DFT results

ReWTe4, sheet by PBE (remark: doubtful: it includes the strain energy of another functional's geometry) -> formation energy from the elements 0.03 eV/atom
W2SbP2 [P6_3/mmc] by rev-vdW-DF2 -> formation energy from the elements 0.18 eV/atom
Ge5Si3 [P3m1] by LAK (remark: doubtful: it includes the strain energy of another functional's geometry) -> formation energy from the elements 0.04 eV/atom
WHfN2 [P-6m2] by r2SCAN -> formation energy from the elements -0.88 eV/atom